Calculated properties

Y5Bi4Te [I4/m, No. 87], neutral Y-on-Bi antisite, periodic cell with 30 atoms by LDA -> density of states within about 0.4 eV of the Fermi level 0.485 states/eV per atom
Ti2V3Si4 [P21/c, No. 14] by PBEsol -> density of states within about 0.4 eV of the Fermi level 0.539 states/eV per atom
Au6In2Sn [C2/m, No. 12], neutral In-on-Au antisite (next to 5 Au, 4 In and 1 Sn), periodic cell with 27 atoms by PBEsol -> density of states within about 0.4 eV of the Fermi level 0.337 states/eV per atom
Cu2SiTe4 [P-42m, No. 111], Ag substitutional on Cu, 1/8 substitution by HSE12 -> density of states within about 0.4 eV of the Fermi level 0.523 states/eV per atom
BaMnAlIn2 [P4/mmm, No. 123] by HSE06 -> density of states within about 0.4 eV of the Fermi level 0.345 states/eV per atom, shear modulus (Hill average) 40.98 GPa, Young's modulus (Hill average) 102.2 GPa, Poisson's ratio (Hill average) 0.246, longitudinal speed of sound in a polycrystal 4.465 km/s, transverse speed of sound in a polycrystal 2.590 km/s
Zr2B [R3m, No. 160], neutral Zr vacancy defect (site 1 of 4), periodic cell with 24 atoms by HSE06 -> density of states within about 0.4 eV of the Fermi level 0.575 states/eV per atom
PrNi2Ge2 [I4/mmm, No. 139] by PBEsol -> density of states within about 0.4 eV of the Fermi level 1.830 states/eV per atom, spin polarisation near the Fermi level 57.63 %, largest spin moment on one atom 1.951 μB
Ta2W2S7Se [Cm, No. 8], P substitutional on S (site 7 of 7), 1/21 substitution by r2SCAN+D3(BJ) -> density of states within about 0.4 eV of the Fermi level 0.307 states/eV per atom